First-principles data

When SiAs2O7 (#176) is calculated with MACE-MPA-0 (machine-learned potential) (remark: without LO-TO splitting), the highest phonon wavenumber at q = 0 (without LO–TO splitting) is 987 1/cm.
When Cs2AgSbCl6 double perovskite (Fm-3m) (-1.5% biaxial strain in the (001) plane) is calculated with HSE06@PBE, the theoretical E_g (direct) is 3.234 eV.
We ran r2SCAN on LaCuOS (P4/nmm) (remark: doubtful: the result may have an error that comes from the set-up or the analysis) and found that its effective mass of electrons is 0.43 m_0.
When a sheet of HfZrSe4 is calculated with PBE, the electron affinity is 5.08 eV.
When famatinite-type Cu3AsSe4 (+3% uniaxial strain along [100]) is calculated with r2SCAN, the average volume per atom is 21.6 Å³ per atom.
We ran EAM (force field) on Fe3Co3PtNi5 (Pm) (+2.4% uniaxial strain along [001], other dimensions held) and found that its energy relative to the unstrained structure is 4.780 meV per atom and its applied uniaxial stress (σ > 0 for tension) is 5.434 GPa.
When IrNi7Si8 (#8) is calculated with PET-OMat-S (machine-learned potential), the average volume per atom is 12.5 Å³ per atom.
When MoReS2Se2 (#156) is calculated with PBE+D3(BJ), the ΔE_f is -0.55 eV/atom.
When Be5Sc (#191) is calculated with LDA, the N(E) within ~0.2 eV of E_F is 0.283 states/eV per atom.
When TlSe-type InGaSe2 (I4/mcm) is calculated with WC, the theoretical band-gap energy is 0.00 eV.
We ran PBEsol on CoFe (#156) and found that its magnetic moment is 1.80 μB per atom. When CoFe (ordered CsCl type, Pm-3m) is measured, the saturation moment per atom is 2.5 μB (298 K, atomically ordered, approximate value).
When GeZrO4 (#115) is calculated with PBE, the effective mass of electrons is 0.26 m_0.
When ordered Sn0.5Ge0.5 (#53) (+1% biaxial strain in the (001) plane, other dimensions held) is calculated with rSCAN, the N(E) within ~0.2 eV of E_F is 0.070 states/eV per atom, the energy relative to the unstrained structure is 2.155 meV per atom and the half-trace of the in-plane stress tensor (compression negative) is 1.160 GPa.
We ran PBEsol on Sn2Ge5Pb (#156) and found that its theoretical band-gap energy is 0.00 eV.
When lithium magnesium nitride (LiMgN) (#62) (-1.5% biaxial strain in the (100) plane) is calculated with PBEsol, the longest Mg bond length in the first coordination shell is 2.159 Å and the ε_zz (z normal to the (100) plane) is 0.812 %.
When α-silver orthovanadate is calculated with HSE06, the theoretical E_g (direct) is 2.594 eV.